At the r2SCAN+rVV10 level, MgPtIn (F-43m) shows a D<sub>calc</sub> of 8.90 g/cm³, a decomposition energy ΔE<sub>d</sub> (compound minus competing phases) of 28 meV/atom, a cohesive energy of 4.17 eV per atom and a density of states at the Fermi energy of 0.42 per eV per atom.

According to r2SCAN meta-GGA, NdNiSi<sub>2</sub> (Cmcm) has a D<sub>calc</sub> of 6.26 g/cm³, a decomposition energy ΔE<sub>d</sub> (compound minus competing phases) of -32 meV/atom and a density of states at the Fermi energy of 0.40 per eV per atom.

According to r2SCAN meta-GGA, Zr<sub>4</sub>Os<sub>2</sub>C (Fd-3m) has a D<sub>calc</sub> of 10.40 g/cm³, a decomposition energy ΔE<sub>d</sub> (compound minus competing phases) of 97 meV/atom, a cohesive energy of 7.24 eV per atom and a density of states at the Fermi energy of 0.58 per eV per atom.

At the r2SCAN0 level, Ag<sub>8</sub>Bi<sub>7</sub>NbF<sub>32</sub> (I4/mmm) shows a D<sub>calc</sub> of 7.09 g/cm³ and a decomposition energy ΔE<sub>d</sub> (compound minus competing phases) of 80 meV/atom.

At the r2SCAN meta-GGA level, Mg<sub>3</sub>WN<sub>4</sub> (Pmn2<sub>1</sub>) shows a D<sub>calc</sub> of 5.07 g/cm³, a decomposition energy ΔE<sub>d</sub> (compound minus competing phases) of -149 meV/atom and a cohesive energy of 5.11 eV per atom.

At the r2SCAN+rVV10 level, elpasolite Cs2NaSbCl6 shows a D<sub>calc</sub> of 3.41 g/cm³, a decomposition energy ΔE<sub>d</sub> (compound minus competing phases) of -4 meV/atom and a cohesive energy of 3.19 eV per atom.

According to r2SCAN meta-GGA, La<sub>2</sub>(CN<sub>2</sub>)<sub>3</sub> (C2/m) has a D<sub>calc</sub> of 4.00 g/cm³ and a cohesive energy of 6.33 eV per atom.

According to r2SCAN+rVV10, ScGeTe<sub>4</sub> (Cmc2<sub>1</sub>) has a D<sub>calc</sub> of 5.85 g/cm³, a decomposition energy ΔE<sub>d</sub> (compound minus competing phases) of 52 meV/atom, a cohesive energy of 3.62 eV per atom and a density of states at the Fermi energy of 0.29 per eV per atom.